First-principles data

[r2SCAN+SOC] LiGaSe2O8 (C2/m): valence-band spin-splitting energy = 0.00 meV, valence-band spin-splitting coefficient α = 0.00 eV Å, spin splitting ΔCB = 0.00 meV, spin-splitting parameter α of the conduction band = 0.00 eV Å
[r2SCAN+U] Ti3MnSr4O12 (Im-3m): energy above the hull (EAH) = 3 meV per atom, ρ_calc = 5.26 g/cm3
[r²SCAN] CmWN3 (Ama2): mean atomic basin volume of curium from Bader analysis = 18.8 Å³, average Bader volume of W = 11.3 Å³, average Bader volume of N = 15.9 Å³
[r²SCAN] InAg2 (I4/mmm): dNN(Ag–Ag) = 2.88 angstrom, Ag–In nearest-neighbor distance = 2.95 angstrom
[r2SCAN+rVV10] Cs2Se2S (Cmc21): Se–S nearest-neighbor distance = 2.25 angstrom, Cs–S nearest-neighbor distance = 3.46 angstrom
[r²SCAN] Zr2ZnBaN4 (Cmcm): density of states effective mass for electrons = 0.60 m0, effective density of states in the conduction band at 300 K = 1.2e+19 cm^-3, energy offset of the second conduction band from the first = 0.32 eV, effective mass of a hole (m*h) = 1.5 m0, effective hole mass for density of states calculations = 2.7 m0, Nv at 300 K = 1.1e+20 cm^-3
[r²SCAN] SnGaIn2Ca (Cmcm): N(EF) = 0.40 per eV per atom
[r²SCAN] Pd7ScTe2 (I4/mmm): Sc 3d partial density of states at the Fermi level per eV per Sc atom = 0.12, Pd 4d partial density of states at the Fermi level per eV per Pd atom = 0.41, Te 5s partial density of states at the Fermi level per eV per Te atom = 0.030, Te 5p partial density of states at the Fermi level per eV per Te atom = 0.78